Computed values

compound & symmetry & functional & average volume per atom [Å³ per atom] \\
\hline
EuVO2S & P4/mmm & MACE-MPA-0 (machine-learned potential) & 15.6 \\